First-principles data

tetragonal LiAgCl$_2$ (P4/mmm) was studied in rev-vdW-DF2, where its hole conductivity effective mass (directional harmonic mean) equals 0.624 m_e. BaCdF4 (R-3m) was studied in rev-vdW-DF2 (remark: doubtful), where its hole conductivity effective mass (directional harmonic mean) equals 5.491 m_e. Within LDA, rhombohedral MgCdSn$_2$O$_6$ (R3) is found to have a hole conductivity effective mass (directional harmonic mean) of 2.054 m_e. Within PBE, AgBiF4 (R-3m) (on the lattice of NaBiF4) (remark: doubtful) is found to have a hole conductivity effective mass (directional harmonic mean) of 3.768 m_e. cubic BaZrO$_3$ (-0.8% uniaxial strain along [110]) was studied in PBEsol (remark: doubtful), where its hole conductivity effective mass (directional harmonic mean) equals 1.166 m_e. Within PBE+U, rhombohedral YGaO$_3$ (R3c) is found to have a hole conductivity effective mass (directional harmonic mean) of 2.829 m_e. orthorhombic SrPbZr$_2$O$_6$ (Pmm2) (+1.6% biaxial strain in the (010) plane) was studied in PBEsol (remark: doubtful), where its hole conductivity effective mass (directional harmonic mean) equals 1.878 m_e. rhombohedral CdPO$_3$ (R3) was studied in PBEsol (remark: doubtful), where its hole conductivity effective mass (directional harmonic mean) equals 5.319 m_e.